First-principles data

According to r²SCAN+SOC, Ge_Sn in SnHgS2 [P-3m1] (substituted fraction x = 1/9) (remark: doubtful: it includes the strain energy of another functional's geometry) has a ΔE_sub of 0.82 eV.
According to optPBE-vdW, O_C in CV2 [P-3m1] (substituted fraction x = 1/9) (remark: doubtful: it includes the strain energy of another functional's geometry) has a ΔE_sub of -2.73 eV.
At the PBEsol level, Hg substituting for Ag in Ca2AgIn [Fm-3m] (1 in 8) shows a ΔE_sub of -0.72 eV.
According to HSE06, Pb_Mo in TiNbMo2 [P4/mmm] (substituted fraction x = 1/16) (remark: doubtful) has a ΔE_sub of -0.36 eV.
According to PBEsol, Cd substituting for Al in Ti3Mo3PtAl [R3] (1 in 4) has a ΔE_sub of 1.45 eV.
At the PBEsol level, Co substituting for Ir in Ti6IrPd [Pm-3] (1 in 4) shows a ΔE_sub of 1.73 eV.
According to PET-OMat-S (machine-learned potential), Ga_Cd in UCdO4 [R-3m] (substituted fraction x = 1/4) has a ΔE_sub of -0.62 eV.
At the HSE06 level, Bi_Sn (site 2 of 3) in CaNb6Sn6 [P6/mmm] (substituted fraction x = 1/18) shows a ΔE_sub of 0.31 eV.
According to r²SCAN+SOC, Hg substituting for Cd in Cu2CdSnTe4 [I-42m] (1 in 4) has a ΔE_sub of 0.58 eV.
According to r2SCAN, Ge_Ga (4-fold site) in Sr2Pt4Ga3Si [C222] (substituted fraction x = 1/9) has a ΔE_sub of 0.28 eV.
At the r2SCAN level, As_Si (site 6 of 6) in SnGe3Si6 [R3m] (substituted fraction x = 1/42) (remark: doubtful) shows a ΔE_sub of 0.54 eV.
At the HSE06 level, As_Sb in Ba2MgSbO6 [Fm-3m] (substituted fraction x = 1/4) shows a ΔE_sub of 0.60 eV.
At the r²SCAN+SOC level, Al_Si in SrRh2SiGe [Cmme] (substituted fraction x = 1/6) (remark: doubtful: it includes the strain energy of another functional's geometry) shows a ΔE_sub of 0.29 eV.
According to PBEsol, Cd_Sc in Sc4AlN5 [I4/m] (substituted fraction x = 1/12) has a ΔE_sub of 6.38 eV.
According to BEEF-vdW, Mn substituting for Sn in Pd5SnSe [P4/mmm] (1 in 4) (remark: doubtful: it includes the strain energy of another functional's geometry) has a ΔE_sub of 0.50 eV.
According to HSE06, Zn_In in TaRu2In [P4/mmm] (substituted fraction x = 1/8) (remark: doubtful: it includes the strain energy of another functional's geometry) has a ΔE_sub of -0.41 eV.